{"formula": "Cs₂Li₂GeS₄", "sg": "P-1, No. 2", "xc": "r2SCAN+rVV10", "volume [Å³/atom]": 26.5}